Simulation summary

[HSE06] 12R-Ba₄CeMn₃O₁₂ (remark: not the ground state): calculated largest eigenvalue gap in the neighborhood of the Fermi level = 3.518 eV, calculated energy gap between occupied and unoccupied states = 3.518 eV, largest atomic spin magnetic moment = 2.587 Bohr magnetons
[r²SCAN] MnPd6Bi in P4/mmm, Pt substituting for Pd (next to 2 Bi, 2 Mn and 8 Pd), 1 in 24: DOS within ~0.4 eV of EF = 0.594 states/eV per atom, spin polarization around the Fermi energy = -1.88 %, cell spin magnetic moment = 19.68 Bohr magnetons, largest atomic spin magnetic moment = 4.328 Bohr magnetons
[HSE12s] Y₃ScIn₄ (110) in P4/mmm, 7.7 Å film (remark: doubtful: it includes the strain energy of another functional's geometry): surface energy σ = 0.94 J/m²
[r²SCAN] Ti₅NbAl₆ (001) in Immm, 5.9 Å film: DOS within ~0.2 eV of EF = 0.998 states/eV per atom
[OFR2] RbFeS₂O₈ in P-3, substitutional N impurity at the O site (4-fold site), 1 in 24 (remark: not the ground state): cell spin magnetic moment = 16 Bohr magnetons, largest atomic spin magnetic moment = 4.038 Bohr magnetons
[LDA] Ti₉Zn₃C₂N in P-3m1: DOS within ~0.4 eV of EF = 0.654 states/eV per atom
[PET-OMat-S (machine-learned potential)] Hf3ZrFe4Cu2 in P1: average volume per atom = 15.4 A^3/atom
[r²SCAN] HfRhGe (10-10) in P-62m, 22.7 Å film: workfunction = 3.97 eV